[r²SCAN] TiBaO₃ (space group P4mm), tetragonal perovskite structure, in tension along [110], other stresses relaxed (remark: in r2SCAN the structure is unstable, or nearly so, even before it's strained): volume change (at 30% tensile strain) = 19.9 %, volume change (at 32.5% tensile strain) = 22.2 %, volume change (at 35% tensile strain) = 24.6 %, volume change (at 37.5% tensile strain) = 27.0 %, volume change (at 40% tensile strain) = 29.1 %, volume change (at 42.5% tensile strain) = 31.7 %
[r²SCAN] RuAl (space group Pm-3m), in compression along [110], other stresses relaxed (remark: run without spin, though a magnetic state lies lower at the highest stress; past the first instability in r2SCAN): volume change (at 12% compressive strain) = -3.2 %, volume change (at 14% compressive strain) = -2.8 %, volume change (at 15% compressive strain) = -2.5 %, volume change (at 16% compressive strain) = -1.9 %
[r²SCAN] InP (space group F4̄3m), periodically ordered alloy containing 1 Sc_In per 8 In lattice sites, In₇ScP₈ (F4̄3m), uncharged cell, stretched in the [111] direction with all other strains free to relax: volume change (at 15% tensile strain) = 9.0 %, volume change (at 16.8% tensile strain) = 10.6 %, volume change (at 17.5% tensile strain) = 11.3 %, volume change (at 18.8% tensile strain) = 12.6 %, volume change (at 20% tensile strain) = 14.1 %
[r²SCAN] BAs (space group F4̄3m), shear plane (111), shear direction [112̄], remaining stresses zero: volume change (at 1.4% shear strain) = 0.0 %, volume change (at 3.5% shear strain) = 0.0 %, volume change (at 7% shear strain) = 0.0 %, volume change (at 10.5% shear strain) = 0.1 %, volume change (at 14% shear strain) = 0.1 %, volume change (at 17.5% shear strain) = 0.0 %
[r²SCAN] AlN (space group P63mc), ordered alloy with C on 1 of 8 N sites, wurtzite structure, neutral Al8N7C cell of symmetry Cm, in shear on (10-10) along [-12-10], other stresses relaxed (remark: the cell distorts with no load, and only one orientation of that was followed): volume change (at 1.4% shear strain) = 0.0 %, volume change (at 3.5% shear strain) = 0.0 %, volume change (at 7% shear strain) = -0.2 %, volume change (at 10.5% shear strain) = -0.4 %, volume change (at 14% shear strain) = -0.8 %, volume change (at 17.5% shear strain) = -1.4 %
[r²SCAN] CeO₂ (space group Fm3̄m), fluorite lattice, pulled along [110], free to deform laterally and in shear (remark: past the first instability in r2SCAN): volume change (at 15% tensile strain) = 6.7 %, volume change (at 17.5% tensile strain) = 8.3 %, volume change (at 20% tensile strain) = 9.9 %, volume change (at 22.5% tensile strain) = 11.6 %, volume change (at 25% tensile strain) = 13.5 %, volume change (at 27.5% tensile strain) = 15.4 %
[r²SCAN+rVV10] C (space group P63/mmc), graphitic structure, in tension along [2-1-10], other stresses relaxed: volume change (at 25% tensile strain) = 20.1 %, volume change (at 27.5% tensile strain) = 21.4 %, volume change (at 30% tensile strain) = 22.6 %, volume change (at 32.5% tensile strain) = 24.0 %, volume change (at 35% tensile strain) = 25.9 %, volume change (at 37.5% tensile strain) = 27.2 %
[r²SCAN] AlNi (space group Pm3̄m), compressed along the [111] axis, cell otherwise free to relax (remark: past the first instability in r2SCAN): volume change (at 12% compressive strain) = -7.6 %, volume change (at 14% compressive strain) = -9.0 %, volume change (at 16% compressive strain) = -10.4 %, volume change (at 18% compressive strain) = -11.6 %, volume change (at 20% compressive strain) = -12.9 %, volume change (at 22% compressive strain) = -14.2 %
[r²SCAN] Ge (space group Fd3̄m), periodically ordered alloy containing 1 Si_Ge per 8 Ge lattice sites, P4̄3m Ge₇Si cell, zero net charge, (111)[112̄] shear deformation with all other strains free to relax: volume change (at 1.4% shear strain) = 0.0 %, volume change (at 3.5% shear strain) = 0.0 %, volume change (at 7% shear strain) = 0.0 %, volume change (at 10.5% shear strain) = -0.1 %, volume change (at 14% shear strain) = -0.2 %, volume change (at 17.5% shear strain) = -0.4 %
[r²SCAN] Nb (space group Im3̄m), under [100] uniaxial tensile stress (remark: past the first instability in r2SCAN): volume change (at 7.5% tensile strain) = 2.6 %, volume change (at 10% tensile strain) = 3.6 %, volume change (at 12.5% tensile strain) = 4.5 %, volume change (at 15% tensile strain) = 5.2 %, volume change (at 17.5% tensile strain) = 6.0 %, volume change (at 18.8% tensile strain) = 6.1 %
[r²SCAN] Ru2Al3 (space group I4/mmm), Os2Al3-type structure, in tension along [100], other stresses relaxed: volume change (at 13.8% tensile strain) = 5.7 %, volume change (at 15% tensile strain) = 5.8 %
[r²SCAN] Al (space group Fm-3m), under a constant hydrostatic pressure of 4 GPa, in tension along [111], other stresses relaxed, stress and strain counted from the hydrostatic state: volume change (at 1% tensile strain) = 0.5 %, volume change (at 2.5% tensile strain) = 1.2 %, volume change (at 5% tensile strain) = 2.6 %, volume change (at 7.5% tensile strain) = 4.1 %, volume change (at 10% tensile strain) = 5.7 %, volume change (at 12.5% tensile strain) = 7.5 %
[r²SCAN] TiN (space group Fm3̄m), under [100] uniaxial tensile stress: volume change (at 1% tensile strain) = 0.7 %, volume change (at 2.5% tensile strain) = 1.6 %, volume change (at 5% tensile strain) = 3.3 %, volume change (at 7.5% tensile strain) = 5.1 %
[r²SCAN] Si (space group Fd3̄m), periodically ordered alloy containing 1 As_Si per 8 Si lattice sites, Si₇As (P4̄3m), uncharged cell, stretched in the [111] direction with all other strains free to relax: volume change (at 1% tensile strain) = 0.4 %, volume change (at 2.5% tensile strain) = 1.1 %, volume change (at 5% tensile strain) = 2.4 %, volume change (at 7.5% tensile strain) = 4.0 %, volume change (at 10% tensile strain) = 5.8 %, volume change (at 12.5% tensile strain) = 7.6 %
[r²SCAN] TaN (space group P-6m2), WC-type structure, under a constant hydrostatic tension of 2 GPa, in tension along [2-1-10], other stresses relaxed, stress and strain counted from the hydrostatic state: volume change (at 30% tensile strain) = 12.7 %
[r²SCAN] SiO₂ (space group P3₁21), α-quartz type, relaxed shear deformation along [1̄21̄0] on (0001) (remark: the indices depend on the axes' setting, which may be turned 180° about c from the usual one; past the first instability in r2SCAN): volume change (at 14% shear strain) = 0.5 %, volume change (at 14.4% shear strain) = 0.7 %